Calculated properties

hexagonal CuHf₂C [No. 194] | r²SCAN | net moment 0.00 μB per atom
monoclinic ordered Cs₀.₅Na₀.₅Si₃As₃ [No. 11] | r²SCAN | net moment 0.00 μB per atom
orthorhombic LuO₂H [No. 31] | r²SCAN | net moment 0.00 μB per atom
tetragonal In₈BeZn₄CdPbSe₂₀ [No. 82] | r²SCAN+rVV10 | net moment 0.00 μB per atom
hexagonal CuTm₃GeS₇ [No. 173] | r²SCAN (remark: 4f moments left out) | net moment 0.00 μB per atom
trigonal Be₃MgS₄ [No. 156] | HSE06 | net moment 0.00 μB per atom
tetragonal Al₆ZnAs₄Se₄ [No. 113] | r²SCAN+rVV10 | net moment 0.00 μB per atom
CaCo2Ge2 [I4/mmm] | r²SCAN (remark: the magnetic order is undecided) | net moment 0.00 μB per atom